Calculated properties

Compound & Symmetry & Method & Result \\
\hline
MgIn₄Ga & Pmmm & r2SCAN & maximum ρλ over the transport axes 12.3 ×10⁻¹⁶ Ω m² \\
Hf₂ZrCu & P4/mmm & r2SCAN & maximum ρλ over the transport axes 40.7 ×10⁻¹⁶ Ω m² \\
Ni₂PdPt₈ & C2/m & r2SCAN & maximum ρλ over the transport axes 11.0 ×10⁻¹⁶ Ω m²; charge-current spin polarization P_j -1 % \\
ScTaPd₁₄ & P4/mmm & r2SCAN & maximum ρλ over the transport axes 13.7 ×10⁻¹⁶ Ω m² \\